First-principles data

According to PET-OMat-S (machine-learned potential), CCr₂O [#166] (remark: not the ground state) has an elastic tensor component C44 of 112.4 GPa, a Voigt-Reuss-Hill Poisson ratio ν_VRH of 0.189, a longitudinal acoustic velocity (polycrystalline average) of 7.365 km/s, a polycrystalline transverse sound velocity of 4.560 km/s and a Θ_D (elastic) of 691.4 K. At the PET-OMat-S (machine-learned potential) level, GaN [#194] (at 10 gigapascals) shows an elastic tensor component C44 of 111.7 GPa. At the PET-OMat-S (machine-learned potential) level, Mo₂O₆RbY [#123] shows an elastic tensor component C44 of 52.34 GPa. At the SevenNet-0 (machine-learned potential) level, NiRu₂ [#164] shows an elastic tensor component C44 of 16.95 GPa, a Voigt-Reuss-Hill Poisson ratio ν_VRH of 0.442, a longitudinal acoustic velocity (polycrystalline average) of 5.510 km/s, a polycrystalline transverse sound velocity of 1.782 km/s and a Θ_D (elastic) of 256.8 K. According to Stillinger-Weber (force field), ordered Cd₀.₅Zn₀.₅S [#115] (using the CdZnSe₂ cell parameters) has an elastic tensor component C44 of 41.36 GPa, a Voigt-Reuss-Hill Poisson ratio ν_VRH of 0.219, a longitudinal acoustic velocity (polycrystalline average) of 5.019 km/s, a polycrystalline transverse sound velocity of 3.009 km/s and a Θ_D (elastic) of 338.5 K. According to EAM (force field), AgCu₂Ni [#166] has an elastic tensor component C44 of 27.21 GPa, a Voigt-Reuss-Hill Poisson ratio ν_VRH of 0.382, a longitudinal acoustic velocity (polycrystalline average) of 4.107 km/s, a polycrystalline transverse sound velocity of 1.793 km/s and a Θ_D (elastic) of 254.1 K. According to MACE-MPA-0 (machine-learned potential), C₂N₃Nb₄W [#187] has an elastic tensor component C44 of 113.3 GPa, a Voigt-Reuss-Hill Poisson ratio ν_VRH of 0.324, a longitudinal acoustic velocity (polycrystalline average) of 7.979 km/s, a polycrystalline transverse sound velocity of 4.072 km/s and a Θ_D (elastic) of 612.0 K. At the PET-MAD-S 1.6+D3(BJ) (machine-learned potential) level, BiScSe2Te [R3m] shows an elastic tensor component C44 of 23.61 GPa and a Voigt-Reuss-Hill Poisson ratio ν_VRH of 0.224. At the SevenNet-0 (machine-learned potential) level, CdYPd [P-62m] shows an elastic tensor component C44 of 18.17 GPa, a Voigt-Reuss-Hill Poisson ratio ν_VRH of 0.423, a longitudinal acoustic velocity (polycrystalline average) of 3.482 km/s, a polycrystalline transverse sound velocity of 1.272 km/s and a Θ_D (elastic) of 153.2 K. At the SevenNet-l3i5 (machine-learned potential) level, YScInN3 [P3m1] shows an elastic tensor component C44 of 78.32 GPa, a Voigt-Reuss-Hill Poisson ratio ν_VRH of 0.289, a longitudinal acoustic velocity (polycrystalline average) of 6.979 km/s, a polycrystalline transverse sound velocity of 3.804 km/s and a Θ_D (elastic) of 535.3 K. At the SevenNet-0 (machine-learned potential) level, rutile-type IrO₂ shows an elastic tensor component C44 of 59.00 GPa. According to PET-OMat-S (machine-learned potential), FeMnO₆Y₂ [#187] (remark: not the ground state) has an elastic tensor component C44 of 90.44 GPa.